Calculated properties

Calculations on TaNbCu₃Al₃ in P4mm, tetragonal with PBEsol yield a DOS within ~0.4 eV of EF of 0.550 states/eV per atom.
With PBEsol, we obtain for Ge3Si in P21/m a formation energy from the elements of 0.02 eV per atom.
Calculations on Fe₂Co₂Ni in I4mm, tetragonal with HSE06 yield a net magnetic moment μ of 2.05 μ_B/atom.
Calculations on Co substituting for Fe in HfFe6Ge4Si2 in P6/mmm (1 in 18) with PBEsol (remark: doubtful) yield a substitution energy E_sub of -0.05 eV.
With WC, we obtain for Si substituting for O in CdIn2O4 in I41/amd (1 in 16) (remark: doubtful: the moment doesn't fit the electron count, so bands are partly filled on this k-mesh) a total magnetic moment per cell of 0.556 Bohr magnetons and a highest spin magnetic moment among all atomic sites of 0.109 Bohr magnetons.
Calculations on an antimony dopant on a phosphorus site (site 1 of 2) in SrV₂P₄O₁₄ in P-1, triclinic (1 in 8) with HSE06 yield a theoretical highest occupied to lowest unoccupied eigenvalue gap of 2.332 eV, a total magnetic moment per cell of 8 Bohr magnetons and a highest spin magnetic moment among all atomic sites of 1.655 Bohr magnetons.
Calculations on La4As3Se in P2/c with r2SCAN yield a lattice parameter a of 7.565 Å, a lattice parameter b of 8.735 Å and a lattice parameter c of 7.563 Å.
With r2SCAN, we obtain for a germanium dopant on a silicon site (site 2 of 2) in CaZrIr₄Si₄ in P4/mmm, tetragonal (1 in 16) a DOS within ~0.4 eV of EF of 0.280 states/eV per atom.